Q: What does ωB97M-V//r2SCAN+rVV10 give for the etch reaction AlF3(s) + 3 H(Me2amd)(g) → Al(Me2amd)3(g) + 3 HF(g) (Me2amd = N,N'-dimethylacetamidinate) of bulk crystalline AlF₃ in R-3c (remark: only r2SCAN+rVV10 has a lab check's verdict)?
A: The overall reaction energy per atom removed is 4.20 eV.

Task: estimate the r2SCAN+rVV10 result for the reaction Hf* + 4 F* + 2 HCOOH(g) → Hf vacancy + HfF2(HCOO)2(g) + 2 HF(g) at a top Hf atom (originally bonded to 6 F) on HfF4(100) (1.52 nm² cell) (remark: this method missed its lab check on which materials etch).
Answer: overall reaction energy per atom removed 3.94 eV